Computed values

## Cu2ZnHfS4 (I-4)
revTPSS results
remark: doubtful
direction-averaged hole mass m$_h$ (harmonic mean): 0.830 m₀

## zinc blende InP (No. 216)
GGA-PBEsol results
direction-averaged hole mass m$_h$ (harmonic mean): 0.111 m₀
experiment: hole mass 0.56 m_e (300 K)

## grattarolaite (Fe$_3$PO$_7$), -1.2% equibiaxial strain in (0001)
GGA-PBE results
remark: not the ground state; doubtful
direction-averaged hole mass m$_h$ (harmonic mean): 2.094 m₀

## cubic TiSrO$_3$ (No. 221), +2% strain along the [110] axis, no transverse cell relaxation
r2SCAN+rVV10 results
direction-averaged hole mass m$_h$ (harmonic mean): 1.175 m₀
elastic strain energy: 5.114 meV/atom
stress along the uniaxial loading direction (positive for tension): 6.782 GPa

## thortveitite-type In2Ge2O7 (C2/m), +2.4% uniaxial strain along [001], other dimensions held
GGA-PBEsol results
direction-averaged hole mass m$_h$ (harmonic mean): 1.250 m₀
elastic strain energy: 4.710 meV/atom
stress along the uniaxial loading direction (positive for tension): 4.801 GPa

## MoSeS (No. 164), +0.8% equibiaxial strain in (0001)
LDA results
direction-averaged hole mass m$_h$ (harmonic mean): 0.806 m₀

## Na2ZnTe2 (P21/c)
GGA-PBE results
direction-averaged hole mass m$_h$ (harmonic mean): 0.454 m₀

## SnGePCl, sheet, +2.25% biaxial strain in its plane
rev-vdW-DF2 results
remark: doubtful
direction-averaged hole mass m$_h$ (harmonic mean): 0.504 m₀

## Sc$_2$LaS$_4$Br (No. 123), [001]–[100] shear strain: +1.5%
GGA-PBE results
direction-averaged hole mass m$_h$ (harmonic mean): 0.566 m₀
elastic strain energy: 0.143 meV/atom
τ: 0.102 GPa

## calcium aluminum titanium oxide CaAl$_2$TiO$_6$ (No. 155)
GGA-PBE results
remark: doubtful
direction-averaged hole mass m$_h$ (harmonic mean): 1.021 m₀

## gallium yttrium oxide GaYO$_3$ (No. 156)
WC results
remark: doubtful
direction-averaged hole mass m$_h$ (harmonic mean): 1.354 m₀

## Mg5ZnS6 (C2/m), +2% uniaxial strain along [100]
r²SCAN results
direction-averaged hole mass m$_h$ (harmonic mean): 0.708 m₀
elastic strain energy: 3.087 meV/atom
stress along the uniaxial loading direction (positive for tension): 2.789 GPa

## molybdenum tin sulfide MoSnS$_4$ (No. 187)
r2SCAN+rVV10 results
remark: doubtful: the gap is so narrow that the bands may be inverted
direction-averaged hole mass m$_h$ (harmonic mean): 0.930 m₀

## Ag3AsSe3 (R3c), +0.5% biaxial strain in the (0001) plane
GGA-PBEsol results
direction-averaged hole mass m$_h$ (harmonic mean): 0.347 m₀
elastic strain energy: 0.169 meV/atom
avg. in-plane stress (+ = tension): 0.260 GPa

## silver zinc gallium oxide AgZn$_2$GaO$_4$ (No. 10), P = 2 GPa
GGA-PBEsol results
direction-averaged hole mass m$_h$ (harmonic mean): 0.587 m₀

## Sn$_2$Ge$_2$STe$_3$ (No. 8)
GGA-PBE results
direction-averaged hole mass m$_h$ (harmonic mean): 0.131 m₀

## magnesium zinc oxide Mg$_5$ZnO$_6$ (No. 164)
LDA results
direction-averaged hole mass m$_h$ (harmonic mean): 1.672 m₀

## ordered Sn$_{0.125}$Si$_{0.875}$C (No. 156)
r²SCAN results
direction-averaged hole mass m$_h$ (harmonic mean): 0.608 m₀

## LiInPI (R3m)
GGA-PBEsol results
remark: doubtful
direction-averaged hole mass m$_h$ (harmonic mean): 0.363 m₀

## HfSiC$_2$ (No. 156), +1% strain applied along the [0001] axis
GGA-PBE results
direction-averaged hole mass m$_h$ (harmonic mean): 0.680 m₀

## magnesium lead oxide MgPbO$_2$ (No. 99)
GGA-PBE results
remark: doubtful
direction-averaged hole mass m$_h$ (harmonic mean): 1.226 m₀

## CdMgSSe (No. 156)
GGA-PBEsol results
direction-averaged hole mass m$_h$ (harmonic mean): 0.482 m₀

## SnSi4Ge5 (I-4), -1.6% uniaxial strain along [001]
r²SCAN results
direction-averaged hole mass m$_h$ (harmonic mean): 0.150 m₀
elastic strain energy: 2.030 meV/atom
stress along the uniaxial loading direction (positive for tension): -1.712 GPa

## ordered AlSe$_{0.75}$S$_{0.25}$ (No. 156)
PBE+D3(BJ) results
direction-averaged hole mass m$_h$ (harmonic mean): 0.463 m₀
Hill shear modulus: 18.81 GPa
polycrystalline Young's modulus (Hill): 47.10 GPa
single-crystal elastic constant C11: 96.56 GPa
single-crystal elastic constant C12: 25.74 GPa

## BaPbSr2Hf4O12 (I4/mmm), +0.5% biaxial strain in the (001) plane
r²SCAN results
remark: doubtful
direction-averaged hole mass m$_h$ (harmonic mean): 1.412 m₀

## InYTe$_2$Cl$_2$, 2D sheet, both in-plane lattice constants changed by +2.4%
revPBE results
direction-averaged hole mass m$_h$ (harmonic mean): 0.793 m₀

## barium zirconium titanium oxide Ba$_2$ZrTiO$_6$ (No. 123), +3% strain along the [110] axis, no transverse cell relaxation
optB88-vdW results
direction-averaged hole mass m$_h$ (harmonic mean): 1.305 m₀

## CsRbHfCl6 (F-43m)
r²SCAN results
remark: doubtful
direction-averaged hole mass m$_h$ (harmonic mean): 2.198 m₀

## SnGeSe2, sheet, +4.8% biaxial strain in its plane
LAK results
direction-averaged hole mass m$_h$ (harmonic mean): 0.471 m₀

## Zn$_2$Pb$_2$STe$_3$ (No. 6)
GGA-PBE results
direction-averaged hole mass m$_h$ (harmonic mean): 0.396 m₀

## ordered ZnS$_{0.5}$Se$_{0.5}$ (No. 156), biaxially strained by +3% in the (0001) plane, cell otherwise fixed
AM05 results
direction-averaged hole mass m$_h$ (harmonic mean): 0.354 m₀

## SnSr$_2$GeF$_8$ (No. 99), in the unit cell of Ba$_2$SnGeF$_8$
r2SCAN+rVV10 results
direction-averaged hole mass m$_h$ (harmonic mean): 3.370 m₀